GaInN2 [Pmc21], +0.75% uniaxial deformation along [010] by PET-MAD-S 1.6 (machine-learned potential) → energy relative to the unstrained cell 0.506 meV/atom, uniaxial stress, positive in tension 1.633 GPa
Au4InBi [R3], +1.5% uniaxial strain along [0001] by PBEsol → energy relative to the unstrained cell 0.759 meV/atom, uniaxial stress, positive in tension 0.741 GPa
Al2AsGaSb2 [P3m1], biaxial ε∥ = -0.75%, (0001) plane by LDA → energy relative to the unstrained cell 1.235 meV/atom, mean in-plane stress, positive in tension -1.039 GPa
Al4NiPt3 [R3], -1% uniaxial deformation along [1-100] by PET-MAD-S 1.6 (machine-learned potential) → energy relative to the unstrained cell 0.797 meV/atom, uniaxial stress, positive in tension -1.946 GPa
Co6FeMn [P4/mmm], biaxial ε∥ = -1.6%, (110) plane by MEAM (force field) → energy relative to the unstrained cell 6.216 meV/atom, mean in-plane stress, positive in tension -5.585 GPa
CoFe [Cmmm], +3% uniaxial deformation along [100] by PET-OMat-S (machine-learned potential) → energy relative to the unstrained cell 3.824 meV/atom, uniaxial stress, positive in tension 3.549 GPa
CNTiV [P4/mmm], +2% uniaxial deformation along [001] by CHGNet 0.3.0 (machine-learned potential) → energy relative to the unstrained cell 2.277 meV/atom, uniaxial stress, positive in tension 3.751 GPa
AgCl4Sb [C2/m], biaxial ε∥ = +2%, (100) plane by vdW-DF-cx → energy relative to the unstrained cell 2.311 meV/atom, mean in-plane stress, positive in tension 0.677 GPa
Co3NiSiPb [P3m1], -1.5% uniaxial strain along [0001] by MACE-MPA-0 (machine-learned potential) → energy relative to the unstrained cell 0.131 meV/atom, uniaxial stress, positive in tension -0.205 GPa
HfO8Ti3 [Cm], -1.5% (100) biaxial strain, out-of-plane dimension fixed by GFN1-xTB (tight binding) → energy relative to the unstrained cell 4.588 meV/atom, mean in-plane stress, positive in tension -4.537 GPa
AlN2Sc [P3m1], +3.6% [11-20] uniaxial strain, lateral dimensions fixed by PBE → energy relative to the unstrained cell 12.16 meV/atom, uniaxial stress, positive in tension 8.532 GPa
beta-SeSn, +1.6% (010) biaxial strain, out-of-plane dimension fixed by rev-vdW-DF2 → energy relative to the unstrained cell 4.974 meV/atom, mean in-plane stress, positive in tension 1.826 GPa
HfN6Ti2Zr3 [Cm], biaxial ε∥ = -0.5%, (001) plane by PET-OMat-S (machine-learned potential) → energy relative to the unstrained cell 0.879 meV/atom, mean in-plane stress, positive in tension -2.465 GPa
MgZn3Sn2Si2N8 [C2], +1.2% uniaxial strain along [100] by PET-OMAD-S+D3(BJ) (machine-learned potential) → energy relative to the unstrained cell 0.968 meV/atom, uniaxial stress, positive in tension 2.218 GPa
Heusler InMgNi2, +1.5% (001) biaxial strain, out-of-plane dimension fixed by PBEsol (remark: doubtful: it includes the strain energy of another functional's geometry) → energy relative to the unstrained cell 17.93 meV/atom
PbSn2C3 [P3m1], -3% uniaxial strain along [0001], other dimensions held by PBEsol → energy relative to the unstrained cell 13.58 meV/atom, uniaxial stress, positive in tension -8.505 GPa
VReS4, sheet, +4.5% uniaxial strain along a shortest lattice vector by PBE → energy relative to the unstrained cell 18.81 meV/atom, uniaxial stress, positive in tension 4.596 N/m
GaIn2PSb2 [Imm2], +1.8% [100]/[001] shear strain by PET-OMat-S (machine-learned potential) → energy relative to the unstrained cell 1.028 meV/atom, shear stress 0.593 GPa
Ge3N8Si3 [R3], +4.5% uniaxial deformation along [0001] by PBEsol → energy relative to the unstrained cell 25.18 meV/atom, uniaxial stress, positive in tension 17.17 GPa
AlO6SbSr2 [Fm-3m], +1.5% uniaxial deformation along [110] by PET-OMat-S (machine-learned potential) → energy relative to the unstrained cell 2.132 meV/atom, uniaxial stress, positive in tension 3.737 GPa
InGa2N3 [P3m1], +1% biaxial strain in the (0001) plane by PET-OMAD-S+D3(BJ) (machine-learned potential) → energy relative to the unstrained cell 2.515 meV/atom, mean in-plane stress, positive in tension 3.183 GPa
AlZr [P4/mmm], -1.6% uniaxial deformation along [001] by MACE-MPA-0 (machine-learned potential) → energy relative to the unstrained cell 2.150 meV/atom, uniaxial stress, positive in tension -2.221 GPa
SrCaAl4Si4 [P2/m], -1% biaxial strain in the (001) plane by RPBE → energy relative to the unstrained cell 2.088 meV/atom, mean in-plane stress, positive in tension -1.549 GPa
GaS8W4 [F-43m], biaxial ε∥ = +0.75%, (001) plane by PET-OMAD-S (machine-learned potential) → energy relative to the unstrained cell 1.031 meV/atom, mean in-plane stress, positive in tension 1.246 GPa